Simulation summary

Formula, Case, Functional, Remark, Stable charge state for E_F from E_V to E_C in InP [e]
DB_In (back bonds to 2 P + 1 O) near the HfO₂/InP interface on the In-terminated (001) face of InP, "1.0 Å deep in InP, measured from interface 2, its cation-terminated (001) bottom face adjoining HfO₂", TASK, one site in one model; shallow levels aren't counted, 1